* amorphous oxide of Ga and Zn in the atomic ratio 5:1, Ga atom (bonded to 4 O; 3.69 Å from the defect) at an O vacancy (charge +2; the missing O was bonded to 3 Ga; nearest metals Ga at 1.8 Å, Ga at 2.0 Å, Ga at 2.4 Å, Ga at 3.2 Å and Ga at 3.2 Å): r²SCAN (remark: such values missed their lab check; a learned potential made the glass) quadrupole coupling C_Q of ⁷¹Ga 18.4 MHz, field-gradient asymmetry η 0.50